Computed values

Task: estimate the rev-vdW-DF2 result for CCHCHCCHC(a) → CHCCHCHC(a) + C(a) on Rh(111) precovered with 6.0 × 10¹⁴ O atoms/cm² (in-plane cell area 1.01 nm²) (remark: this method missed its lab check on clean surfaces' barriers; the layer rearranges into a higher form than its reference, and a lower one may exist).
Answer: activation barrier from the adsorbed reactant 1.43 eV, reverse activation barrier from the separately adsorbed products 1.00 eV and energy of the transition state less that on the clean surface, both relative to the gas 1.24 eV

Q: What does optB88-vdW//rev-vdW-DF2 give for the dissociation of adsorbed cyclo[CH(SiCl)CHCHCHCH] into adsorbed Cp and SiCl on the Si-terminated (10-11) surface of hexagonal MoSi2 (remark: the same calculation in rev-vdW-DF2 missed its lab check)?
A: The activation barrier from the adsorbed reactant is 1.01 eV.

Task: estimate the RPBE//rev-vdW-DF2 result for decomposition of adsorbed CHC to adsorbed CH and adsorbed atomic carbon on the Ru(10-15) surface.
Answer: activation barrier from the adsorbed reactant 1.32 eV

Q: What does r²SCAN+rVV10//rev-vdW-DF2 give for the reaction SiHN(CH3)2* → N(CH3)2* + SiH* on Si/Ti-terminated C54-TiSi2(131) (axes a < b < c) (remark: the same calculation in rev-vdW-DF2 missed its lab check)?
A: The activation barrier from the adsorbed reactant is 0.31 eV.

Q: What does optB88-vdW//rev-vdW-DF2 give for the reaction CF2O* → CF2* + O* on Mo(110) (remark: the same calculation in rev-vdW-DF2 missed its lab check)?
A: The activation barrier from the adsorbed reactant is 0.11 eV and the energy of the transition state relative to the gas-phase reactant is -1.37 eV.

Task: estimate the rev-vdW-DF2 result for CH2(ads) → CH(ads) + H(ads) on NiAl(110) with mixed Al/Ni termination (remark: this method missed its lab check).
Answer: activation barrier from the adsorbed reactant 0.29 eV

Task: estimate the r²SCAN+rVV10//rev-vdW-DF2 result for the reaction CH3C(CH2)OH* → CH2C(CH2)OH* + H* on Cu(111) (remark: the same calculation in rev-vdW-DF2 missed its lab check).
Answer: activation barrier from the adsorbed reactant 1.09 eV and energy of the transition state relative to the gas-phase reactant 0.26 eV

Task: estimate the RPBE//rev-vdW-DF2 result for the reaction Al(N(CH3)2)3I* → Al(N(CH3)2)3* + I* on Al/Sc-terminated Al3Sc(111).
Answer: activation barrier from the adsorbed reactant 0.10 eV

Task: estimate the r²SCAN+rVV10//rev-vdW-DF2 result for the reaction Ir(MeCp)(chd)* → Ir(cyclo[CH2CHCHCHCHCH])(MeCp)* + H* on Ir(111) precovered with 7.4 O per nm² (1.61 nm² cell, chd: 1,3-cyclohexadiene) (remark: the same calculation in rev-vdW-DF2 missed its lab check on clean surfaces' barriers; an adsorbed state may be short-lived).
Answer: activation barrier from the adsorbed reactant 0.36 eV

Task: estimate the RPBE//rev-vdW-DF2 result for the elementary step CH3C(CH2)(CH3)N* + * → CH3C(CH3)N* + CH2* on Si-terminated Mo3Si(110).
Answer: activation barrier from the adsorbed reactant 1.41 eV

Task: estimate the RPBE//rev-vdW-DF2 result for the reaction CH3CH* → CH2CH* + H* on Al-terminated θ-CuAl2(001).
Answer: activation barrier from the adsorbed reactant 1.56 eV

Q: What does rev-vdW-DF2 give for cleavage of hydrogen from surface-bound CH3OH, with CH2OH and H both staying adsorbed, on Al3Ta(110) terminated by aluminum (remark: this method missed its lab check)?
A: The activation barrier from the adsorbed reactant is 1.63 eV and the energy of the transition state relative to the gas-phase reactant is 0.89 eV.